{"formula": "Al5As2Ga2Sb5", "sg": "R3m, rhombohedral", "xc": "PET-OMat-S (machine-learned potential)", "bulk modulus B [GPa]": 51}